r2SCAN meta-GGA run on calcium osmium silicide Ca3Os4Si4 in I-43m finished: magnetization M = 0.00 Bohr magnetons per atom
r2SCAN meta-GGA run on Hf8C3N2 in C2/m finished: elongation of the equilibrium morphology = 1.01, equilibrium morphology flatness = 1.037, Wulff area ratio A_{hkl}/A_total for the dominant form = 49 %, area-averaged γ of the equilibrium crystal shape (ECS) = 2.05 J/m², energy of formation for a particle 5 nanometres in size = -0.885 eV/atom, particle sphericity from the Wulff construction = 0.87